At the r2SCAN level, a neutral In-on-Ag antisite (next to 12 Ag) in Au3Ag5In4 in P3m1 (48-atom cell) shows an average outward movement of the atoms coordinating the defect site of 0.022 Å and a largest displacement of a host atom of 0.049 Å.